MgZnO₂ (Pmc21) with 6.25% of the Mg sites occupied by In (1.3×10²¹ cm⁻³), neutral dopants arranged periodically in an ordered alloy, fixed undoped r2SCAN cell, without spin-orbit interaction / HSE06 on r²SCAN geometries (remark: this method missed its lab check; the Fermi level is uncertain) / Fermi level relative to the valence band maximum: 4.449 eV / optical band gap widening: 0.620 eV